DFT results

When GdPb₂Ru₂ in I4/mmm, #139 is calculated with LDA, the electronic density of states near the Fermi level (within about 0.2 eV) is 1.034 states/eV per atom, the DOS spin polarization near EF is -37.99 % and the maximum local spin moment is 6.838 μ_B.

When FeGaMo in I4mm, #107 (uniaxial strain ε = +2.4% along [001]) is calculated with PBE (remark: doubtful), the electronic density of states near the Fermi level (within about 0.2 eV) is 0.730 states/eV per atom and the mean carrier speed at the Fermi energy is 3.012 10⁵ m/s.

When CRu₃Zr in Pm-3m, #221 (under 4 GPa pressure) is calculated with r²SCAN, the electronic density of states near the Fermi level (within about 0.2 eV) is 0.281 states/eV per atom.

When Cs in Im-3m, #229 (under biaxial strain of +3% in the (111) plane, other dimensions fixed) is calculated with PBEsol, the electronic density of states near the Fermi level (within about 0.2 eV) is 1.263 states/eV per atom, the mean carrier speed at the Fermi energy is 5.492 10⁵ m/s, the strain-induced change in total energy is 1.937 meV/atom and the half-trace of the in-plane stress tensor (compression negative) is 0.122 GPa.

When ClGa₂P in R-3m, #166 is calculated with LDA, the electronic density of states near the Fermi level (within about 0.2 eV) is 0.343 states/eV per atom.

We ran r²SCAN on CNNbW in Pm, #6 and found that its electronic density of states near the Fermi level (within about 0.2 eV) is 0.473 states/eV per atom.

We ran LDA (VWN) on GaSc₂ in P6₃/mmc, #194 and found that its electronic density of states near the Fermi level (within about 0.2 eV) is 1.460 states/eV per atom.

When N₄Nb₃Ta in R-3m, #166 (under 7.5 GPa pressure) is calculated with r²SCAN, the electronic density of states near the Fermi level (within about 0.2 eV) is 0.426 states/eV per atom.

When B₄Re in Immm, #71 (+2.25% equibiaxial strain in (010)) is calculated with PBE, the electronic density of states near the Fermi level (within about 0.2 eV) is 0.223 states/eV per atom, the strain-induced change in total energy is 17.61 meV/atom and the half-trace of the in-plane stress tensor (compression negative) is 14.95 GPa.

When Cu₃Ni in Cmmm, #65 (under 4.5 GPa pressure) is calculated with SCAN, the electronic density of states near the Fermi level (within about 0.2 eV) is 0.475 states/eV per atom and the mean carrier speed at the Fermi energy is 5.846 10⁵ m/s.

When Si₄TiZr in F222, #22 ([010]–[100] shear strain: +2.25%) is calculated with r²SCAN, the electronic density of states near the Fermi level (within about 0.2 eV) is 0.339 states/eV per atom.

We ran MS2 on TiMoSi2 in Pmm2 and found that its electronic density of states near the Fermi level (within about 0.2 eV) is 0.432 states/eV per atom and its mean carrier speed at the Fermi energy is 5.568 10⁵ m/s.

When ReSTe in P-6m2, #187 is calculated with r²SCAN, the electronic density of states near the Fermi level (within about 0.2 eV) is 0.837 states/eV per atom.

When PtSe₄V in P2/m, #10 is calculated with PBE+D3(BJ), the electronic density of states near the Fermi level (within about 0.2 eV) is 0.500 states/eV per atom, the DOS spin polarization near EF is 59.69 % and the maximum local spin moment is 1.339 μ_B.

We ran LAK on P₃ReTaW in Cm, #8 and found that its electronic density of states near the Fermi level (within about 0.2 eV) is 0.364 states/eV per atom.

When N₃NbTi₂ in Immm, #71 (+2% equibiaxial strain in (100)) is calculated with PW91, the electronic density of states near the Fermi level (within about 0.2 eV) is 0.454 states/eV per atom, the strain-induced change in total energy is 14.10 meV/atom and the half-trace of the in-plane stress tensor (compression negative) is 10.61 GPa.

When Cd₂S₂SeSn in Imm2, #44 is calculated with PBEsol, the electronic density of states near the Fermi level (within about 0.2 eV) is 0.146 states/eV per atom.

We ran PBE on C₅Ta₃W₂ in I4/mmm, #139 (under biaxial strain of +1.6% in the (001) plane, other dimensions fixed) and found that its electronic density of states near the Fermi level (within about 0.2 eV) is 0.390 states/eV per atom, its strain-induced change in total energy is 14.65 meV/atom and its half-trace of the in-plane stress tensor (compression negative) is 12.87 GPa.

We ran PBE on Ba₂F₃N₃Ru₂ in Fmm2, #42 and found that its electronic density of states near the Fermi level (within about 0.2 eV) is 0.183 states/eV per atom.

When HfS₂Te₂W in P-6m2, #187 (-2% equibiaxial strain in (0001)) is calculated with revPBE, the electronic density of states near the Fermi level (within about 0.2 eV) is 0.559 states/eV per atom.

We ran optB88-vdW on GePdPtSi in P2₁/m, #11 (+0.5% equibiaxial strain in (100)) and found that its electronic density of states near the Fermi level (within about 0.2 eV) is 0.300 states/eV per atom, its strain-induced change in total energy is 0.516 meV/atom and its half-trace of the in-plane stress tensor (compression negative) is 0.825 GPa.

We ran PBE on NbSi₄Ti₂V in Pmmm, #47 and found that its electronic density of states near the Fermi level (within about 0.2 eV) is 0.593 states/eV per atom.

We ran r2SCAN+rVV10 on B2 CoFe in Pm-3m and found that its electronic density of states near the Fermi level (within about 0.2 eV) is 0.350 states/eV per atom, its mean carrier speed at the Fermi energy is 6.546 10⁵ m/s, its DOS spin polarization near EF is -26.55 % and its maximum local spin moment is 3.028 μ_B. As measured, it has an ordered moment of 2.8 μB (for Fe, ordered alloy, approximate, neutron diffraction and magnetization).

When bct Sn in I4/mmm is calculated with r²SCAN, the electronic density of states near the Fermi level (within about 0.2 eV) is 0.523 states/eV per atom and the mean carrier speed at the Fermi energy is 15.56 10⁵ m/s.

We ran r²SCAN on AlBiGaN in Pmm2, #25 and found that its electronic density of states near the Fermi level (within about 0.2 eV) is 0.325 states/eV per atom.

We ran PBEsol on NbTaRuCo5 in Pmm2 (at 5 GPa) and found that its electronic density of states near the Fermi level (within about 0.2 eV) is 0.975 states/eV per atom.

We ran LDA on C₂TiW in R-3m, #166 and found that its electronic density of states near the Fermi level (within about 0.2 eV) is 0.310 states/eV per atom and its mean carrier speed at the Fermi energy is 6.047 10⁵ m/s.

When Au₃Pd in I4/mmm, #139 (uniaxial strain ε = -1.5% along [001]) is calculated with PBEsol, the electronic density of states near the Fermi level (within about 0.2 eV) is 0.322 states/eV per atom, the mean carrier speed at the Fermi energy is 9.282 10⁵ m/s, the strain-induced change in total energy is 0.535 meV/atom and the tension-positive uniaxial stress is -0.603 GPa.

When Mn₂NiPt in Pmmm, #47 (+1% equibiaxial strain in (001)) is calculated with r²SCAN (remark: doubtful), the electronic density of states near the Fermi level (within about 0.2 eV) is 1.292 states/eV per atom and the mean carrier speed at the Fermi energy is 2.184 10⁵ m/s.

When ZrRuSi in P-62m (at 12 GPa) is calculated with r²SCAN (remark: doubtful), the electronic density of states near the Fermi level (within about 0.2 eV) is 0.392 states/eV per atom.

When β-CoGa is calculated with LDA, the electronic density of states near the Fermi level (within about 0.2 eV) is 0.597 states/eV per atom.

When C₃Ge₂PbSi₄ in P3m1, #156 is calculated with LDA, the electronic density of states near the Fermi level (within about 0.2 eV) is 0.178 states/eV per atom.